Simulation summary

According to DFT-r2SCAN, GaN:F (P6₃mc) with [F] = 6.1×10²⁰ cm⁻³ (1.39% of N sites) (periodic neutral doping, host r2SCAN lattice, single mirror plane at the site, without spin-orbit coupling) (remark: not checked against measurements; another form is close in energy, and other methods may prefer it; the conduction band edge is ill-defined) has a shift on doping of the lowest level into which the conduction band edge splits of -1.230 eV, a spectral weight of the lowest level into which the conduction band edge splits of 17 %, a shift on doping of the second-lowest level into which the conduction band edge splits of 0.185 eV and a spectral weight of the second-lowest level into which the conduction band edge splits of 81 %.
According to BEEF-vdW on rev-vdW-DF2 geometries, an ordered monolayer of the amine C8H19N (R-NH2 → RNH2*, R = octyl) on pristine (111) facet of Pt (remark: this kind of calculation missed its lab check) has a packing density with the lowest energy per molecule (out of 3.75, 4.28 and 5) of 3.75 molecules/nm².
According to G0W0@ωB97X-D3(BJ)//ωB97X-D3(BJ), gaseous norbornadiene (name: bicyclo[2.2.1]hepta-2,5-diene) has a binding energy of occupied level 1 (counted from the highest, with levels of like energy grouped) of 8.7 eV, a binding energy of occupied level 2 (counted from the highest, with levels of like energy grouped) of 9.6 eV, a binding energy of occupied level 3 (counted from the highest, with levels of like energy grouped) of 11.8 eV, a binding energy of occupied level 4 (counted from the highest, with levels of like energy grouped) of 12.4 eV, a binding energy of occupied level 5 (counted from the highest, with levels of like energy grouped) of 13.0 eV and a binding energy of occupied level 6 (counted from the highest, with levels of like energy grouped) of 13.4 eV.
According to PBEsol on HSE06 geometries, Cr on Ga's site in zinc-blende GaAs (F-43m) (charge 0, spin 3/2, about C3v symmetry, nucleus: Ga with 4 As at 2.45 to 2.47 Å, 3.99 Å from the atom with the most spin, mean of 6 alike) (remark: the isotropic part lacks core polarization) has an isotropic ⁶⁹Ga hyperfine coupling a of 28.5 MHz and an axial ⁶⁹Ga hyperfine coupling b (A∥ = a + 2b) of -0.05 MHz.
According to DFT-HSE06, C on Si's site next to C on Si's site in α-quartz SiO2 (P3221) (in its lowest form at each charge) (remark: depends on the cell's size; the pair may not be bound; the supercell may bias an open shell's anisotropy; not checked against measurements) has a transition level above the valence band top at a hydrostatic volume change of -1.5% (+1/0) of 2.714 eV, a transition level above the valence band top at a hydrostatic volume change of +1.5% (+1/0) of 2.952 eV, a transition level above the valence band top at -2% biaxial strain in the (001) plane (+1/0) of 2.626 eV, a transition level above the valence band top at -1% strain under uniaxial stress along [100] in the most favourable orientation (+1/0) of 2.796 eV and a transition level above the valence band top at +1% strain under uniaxial stress along [100] in the most favourable orientation (+1/0) of 2.904 eV.
According to DFT-r2SCAN, an O atom (bonded to 1 In and 2 Zn; 2.85 Å from the defect) at an O vacancy (charge 0; the missing O was bonded to 2 In, 1 Ga and 1 Zn; nearest metals In at 1.8 Å, Zn at 1.9 Å, In at 2.3 Å, Zn at 3.2 Å and Ga at 3.2 Å) in amorphous mixed oxide of indium, gallium and zinc in the atomic proportions 1:3:2 (remark: such values missed their lab check; a learned potential made the glass; includes a lasting rearrangement of the glass) has a quadrupole coupling C_Q of ¹⁷O of 4.16 MHz and a field-gradient asymmetry η of 0.29.
According to PBEsol ΔSCF on r2SCAN geometries, interstitial iron in 4H-carborundum (P6₃mc, #186) (4H polytype, charge +2, atom: Fe with 6 Si at 2.11 to 2.62 Å and 6 C at 2.13 to 2.18 Å, part of the defect) (remark: such values missed their lab check, which had only other elements; less sure, as charge may have moved towards the hole) has a core-level Fe 2p binding-energy shift (relative to interstitial Fe at charge -2) of 4.27 eV.
At the RPBE//rev-vdW-DF2 level, the reaction 5 TiCl4(g) + 16 Si2Cl6(g) → Ti5Si3(s) + 29 SiCl4(g) (remark: this method missed its lab check, putting depositions too far uphill) shows an electronic reaction energy of 1.73 eV, a reaction free energy with each gas at 1 bar (200 °C) of -2.02 eV, a reaction free energy with each gas at 1 bar (300 °C) of -2.68 eV and a reaction free energy with each gas at 1 bar (400 °C) of -3.30 eV.
According to transition-state theory on RPBE//r2SCAN+rVV10, the etch step CCl4(g) → CCl3 (on 2 Ni) + Cl (on 1 Ni), where the CCl3 is held only through its Cl, with no bond from its C to the surface (CCl4 breaking its C-Cl bond) on clean NiO(100) slab (lateral cell area of 1.38 nm²) (remark: not checked against measurements; a spin crossing wasn't calculated; no Hubbard U) has a log10 of the rate of crossing the barrier in s⁻¹ (from the gas at 1 Torr, per free site, 25 °C) of -11.7, a log10 of the rate of crossing the barrier in s⁻¹ (from the gas at 1 Torr, per free site, 250 °C) of -5.6 and a log10 of the rate of crossing the barrier in s⁻¹ (from the gas at 1 Torr, per free site, 600 °C) of -2.2.
At the PBEsol on HSE06 geometries level, the nitrogen–nitrogen complex (N_O–N_O) in bixbyite yttrium(III) oxide (charge -1, spin 1/2, about C2 symmetry, nucleus: Y with 5 O at 2.24 to 2.37 Å and 1 N at 2.28 Å, 2.28 Å from the atom with the most spin, mean of 2 alike) (remark: this charge is never the stable one; the isotropic part lacks core polarization) shows an isotropic ⁸⁹Y hyperfine coupling a of 3.07 MHz and an axial ⁸⁹Y hyperfine coupling b (A∥ = a + 2b) of -0.34 MHz.
According to r2SCAN+rVV10 on rev-vdW-DF2 geometries, an ordered monolayer of the sulfonic acid C6H6O3S (R-SO3H → RSO3* + ½ H2, R = phenyl) on pristine (111) facet of Ag (remark: not checked against measurements; a small difference, which magnifies errors) has a reaction energy per added molecule (on going from 3.47 to 3.97 per nm², negative if favourable) of -2.1 eV and a reaction energy per added molecule (on going from 3.97 to 4.63 per nm², negative if favourable) of -2.1 eV.
According to DFT-r2SCAN, an O atom (bonded to 4 In; 3.82 Å from the defect) at an O vacancy holding one H (charge +1; as H on metal; the missing O was bonded to 2 In and 1 Ga; nearest metals Ga at 2.0 Å, In at 2.3 Å, In at 2.7 Å, Zn at 3.7 Å and Ga at 3.8 Å) in amorphous mixed oxide of indium, gallium and zinc in the atomic proportions 10:1:1 (remark: not checked against measurements; a learned potential made the glass; without the cell's charged background, about 0.2 eV higher per unit of positive charge; with the core hole its sign may differ) has an initial-state O 1s binding-energy shift (relative to its element's mean in the defect-free film) of 0.47 eV and an initial-state O 1s binding-energy shift (relative to the same atom without the defect) of -0.01 eV.
At the DFT-r2SCAN level, interstitial aluminum in diamond cubic elemental silicon (Fd3̄m, #227) (charge +2, Td symmetry, atom: the defect's Al, with 10 Si as neighbours) shows an on-site force constant (stiffest axis, with all other atoms held) of 7.58 eV/Å², an on-site force constant (middle axis, with all other atoms held) of 7.52 eV/Å² and an on-site force constant (softest axis, with all other atoms held) of 7.48 eV/Å².
According to DFT-r2SCAN, an In atom (bonded to 5 O; 3.40 Å from the defect) at interstitial H (charge -1; as a hydroxyl; nearest metals Ga at 2.3 Å, Zn at 2.6 Å, In at 2.7 Å, Ga at 2.8 Å and In at 2.8 Å) in amorphous mixed oxide of indium, gallium and zinc in the atomic proportions 3:1:2 (remark: not checked against measurements; a learned potential made the glass; it may ionize in a larger cell; metals trap two of the electrons, and in HSE06 such forms are almost never as stable as charge +1; without the cell's charged background, about 0.2 eV higher per unit of positive charge; with the core hole its sign may differ) has an initial-state In 1s binding-energy shift (relative to its element's mean in the defect-free film) of 0.34 eV and an initial-state In 1s binding-energy shift (relative to the same atom without the defect) of 0.02 eV.
At the HSE06 on r2SCAN geometries level, an O atom (bonded to 2 In, 1 Ga and 1 Zn; 2.71 Å from the defect) at an O vacancy holding one H (charge -1; as H on metal; the missing O was bonded to 1 In and 2 Ga; nearest metals Ga at 1.9 Å, Ga at 2.0 Å, In at 2.3 Å, In at 3.0 Å and Zn at 3.5 Å) in amorphous mixed oxide of indium, gallium and zinc in the atomic proportions 2:1:1 (remark: such values missed their lab check; a learned potential made the glass; it may ionize in a larger cell; metals trap two of the electrons, and in HSE06 such forms are almost never as stable as charge +1) shows a quadrupole coupling C_Q of ¹⁷O of -2.21 MHz.
According to rev-vdW-DF2 on r2SCAN+rVV10 geometries, one HF molecule in amorphous Si₄₄O₆₆ (SiOₓ, x = 1.5) (lowest-energy site in one cell, centered 2.63 Å from the nearest atom of the pristine glass, shortest contact H–O 1.70 Å) (remark: not checked against measurements; the glass is a bond-switching model) has a solution energy (from the free gas, negative if bound) of -0.52 eV.
According to DFT-PBEsol, diffusion of interstitial argon in anatase (titania) (path: the lowest for long-range travel, charge 0) (remark: a rival form or path lies close; not checked against measurements) has a lowest principal value of the saddle's elastic dipole less the ground state's orientation average (positive if it expands the crystal) of -5.3 eV, a middle principal value of the saddle's elastic dipole less the ground state's orientation average (positive if it expands the crystal) of 7.9 eV and a highest principal value of the saddle's elastic dipole less the ground state's orientation average (positive if it expands the crystal) of 16.5 eV.
At the RPBE//rev-vdW-DF2 level, the reaction Ru(tmm)(CO)3(g) + 4 H2O(g) → Ru(s) + 7 CO(g) + 7 H2(g) (tmm: trimethylenemethane) (remark: this method missed its lab check, putting depositions too far uphill) shows an electronic reaction energy of 8.23 eV, a reaction free energy with each gas at 1 bar (200 °C) of 0.83 eV, a reaction free energy with each gas at 1 bar (300 °C) of -0.37 eV and a reaction free energy with each gas at 1 bar (400 °C) of -1.58 eV.
According to LDA on r2SCAN+rVV10 geometries, a short-circuited Mo(110)/Hf₀.₅Zr₀.₅O₂(001)/Mo(110) capacitor with a polar Pca2_1 film (thickness 8 cation layers, ordered alloy, bcc-Mo strained to the film's in-plane lattice, single domain, abrupt interfaces, cubic fluorite as the polarization reference, top interface enriched by 1/2 H per outermost cation, polarization pointing down) (remark: not checked against measurements) has an out-of-plane electric field in the film (negative if it opposes the polarization) of -0.1 MV/cm.
At the r2SCAN+rVV10 level, lanthanum- and cerium-doped Pca2_1 Hf₀.₅Zr₀.₅O₂ with the two dopants on 6.25% and 3.12% of the cation sites respectively and 1.56% of the O sites vacant for charge compensation (zero stress, one Zr₁₅Hf₁₄La₂CeO₆₃ SQS supercell, best unconstrained minimum-energy path found for switching 32 f.u.) (remark: not checked against measurements) shows a switching barrier of 37.2 meV per formula unit.
According to HSE06 on r2SCAN geometries, an O atom (bonded to 2 In and 2 Zn; 3.93 Å from the defect) at an O vacancy holding one H (charge +1; as H on metal; the missing O was bonded to 2 In and 2 Zn; nearest metals Zn at 1.7 Å, Zn at 1.8 Å, In at 2.5 Å, In at 2.7 Å and Zn at 3.6 Å) in amorphous mixed oxide of indium, gallium and zinc in the atomic proportions 3:1:1 (remark: such values missed their lab check; a learned potential made the glass) has a quadrupole coupling C_Q of ¹⁷O of 2.92 MHz.
According to r2SCAN with a full core hole, an O atom (neighbours In at 2.03 Å (which has 5 O), In at 2.08 Å (3 O), In at 2.09 Å (5 O); 2.55 Å from the defect) at an O vacancy (charge 0; the missing O was bonded to 3 In; nearest metals In at 1.5 Å, In at 2.2 Å, In at 2.6 Å, In at 3.5 Å and Zn at 3.5 Å) in amorphous In-Ga-Zn oxide (In:Ga:Zn = 5:1:6) (1 eV broadening, energy scale calibrated to ZnO's measured peak) (remark: such values missed their lab check; a learned potential made the glass; includes a lasting rearrangement of the glass) has an onset of the O K-edge absorption (where the cross-section reaches 0.25 Mb) of 530.94 eV, a centroid of the O K-edge absorption (over 528 to 548 eV) of 538.68 eV, a peak energy of the O K-edge absorption (1st of 4 peaks) of 533.6 eV, a peak energy of the O K-edge absorption (2nd of 4 peaks) of 537.8 eV, a peak energy of the O K-edge absorption (3rd of 4 peaks) of 540.9 eV and a peak energy of the O K-edge absorption (4th of 4 peaks) of 543.5 eV.
According to RPBE//r2SCAN+rVV10, the reaction FeI* + Cl* → Fe vacancy + FeClI(g) at a top Fe atom (originally bonded to 5 Cl) on FeCl₂ surface with (101̄4) orientation (lateral cell area of 1.50 nm²) (remark: not checked against measurements; includes a rearrangement of the surface; its electronic state is in doubt; the vacancy's form may be peculiar to r2SCAN+rVV10) has a desorption energy of the etch product of 0.08 eV.
According to r2SCAN+rVV10 on rev-vdW-DF2 geometries, an ordered monolayer of the sulfonic acid C18H38O3S (R-SO3H → RSO3* + H*, R = octadecyl, H* on a surface anion) on bare tetragonal SrTiO3(001), SrO-ended (remark: this kind of calculation missed its lab check) has a packing density with the lowest energy per molecule (out of 2.2, 3.3 and 4.95) of 2.20 molecules/nm².
At the r2SCAN+rVV10//rev-vdW-DF2 level, CH₄ adsorbed on the CH₃-precovered Si-terminated NbSi₂(101̄2) surface (7.8 CH₃/nm²) (simulation cell of 1.53 nm² in the surface plane) (remark: the same calculation in rev-vdW-DF2 missed its lab check on clean surfaces; the surface itself rearranges; may include a further rebuilding of the surface) shows an adsorption energy (negative if bound) of -0.16 eV and a change in adsorption energy from the clean surface (positive if weaker) of -0.02 eV.
At the harmonic transition-state theory on RPBE//rev-vdW-DF2 level, the reaction Si2H6* + Cl* → SiH3SiH2* + HCl* on Si-terminated PtSi(011) (axes b < a < c) precovered with 6.3 Cl per nm² (simulation cell of 1.58 nm² in the surface plane) (remark: the barrier may be too high, as the path starts above the reactants' lowest state; the surface itself rearranges; the layer rearranges into a higher form than its reference, and a lower one may exist) shows a log10 of the backward rate constant in s⁻¹ (300 °C, per site at unit coverages) of -2.4.
According to DFT-r2SCAN, a carbon self-interstitial in diamond (carbon) (total magnetic moment 1 μB for q = -1 and 0 μB for q = -2, metastable configuration at q = -1) (remark: one charge would lose its carrier to a band; such barriers missed their lab check, and real ones can be far lower) has a classical capture barrier from the configuration-coordinate curves (electron capture at charge -1) of 0.04 eV and a Marcus capture barrier (electron capture at charge -1) of 0.04 eV.
According to harmonic transition-state theory on rev-vdW-DF2, Al(CH₃)F(ads) → AlF(ads) + CH₃(ads) on Ni₂Al₃(101̄1) with Al termination (remark: this method missed its lab check on barriers; the barrier may be too low, as DFT didn't follow the whole path) has a log10 of the forward rate constant in s⁻¹ (200 °C) of 8.0, a log10 of the forward rate constant in s⁻¹ (300 °C) of 8.8, a log10 of the forward rate constant in s⁻¹ (400 °C) of 9.4 and a log10 of the backward rate constant in s⁻¹ (300 °C, per site at unit coverages) of 6.0.
At the DFT-PBEsol level, NiAl (Pm-3m) (under a constant hydrostatic tension of 2 GPa, in tension along [100], other stresses relaxed, stress and strain counted from the hydrostatic state) shows a true tensile stress (at 30% tensile strain) of 19.1 GPa, a true tensile stress (at 32.5% tensile strain) of 22.2 GPa, a true tensile stress (at 35% tensile strain) of 25.2 GPa and a true tensile stress (at 37.5% tensile strain) of 28.1 GPa.
According to r2SCAN+rVV10, a free-standing (011) slab of polar orthorhombic (Pca21) ZrO₂ with 4 cation layers (polar c axis, 38 Å² surface cell with 3 H₂O adsorbed per face and 1 H⁺ moved from the P+ face to the P− face) (remark: not checked against measurements; some molecules are loosely bound and turn easily; sensitive to the arrangement of H) has a vacuum level at the polarization's positive face minus that at its negative face of -0.75 eV.
At the rev-vdW-DF2//r2SCAN+rVV10 level, the reaction Ga(C2H5)2* → GaC2H5* + H* + C2H4(g) (β-hydride elimination; the group's β H atom goes to a surface Ga atom that is three or more bonds from its site) at two bonded surface atoms (Ga-H and Sb-Ga(C2H5)2) on otherwise bare GaSb(110) (1.58 nm² slab cell) (remark: not checked against measurements) shows an activation barrier of 1.29 eV, a reverse barrier (from the adsorbed products) of 0.49 eV and an overall barrier (largest rise from any state to a later one, desorption included) of 1.30 eV.
According to PBEsol at r2SCAN's lattice, the magnesium–silicon complex (Mg_Al–Si_Al) in θ-aluminium oxide (charge 0, C1 symmetry, local vibrational mode: the only one, mainly a stretch of O-Si) (remark: its lab check passed, but had no case like this; may lie within the host's longitudinal optical band) has a harmonic wavenumber of 980 cm-1.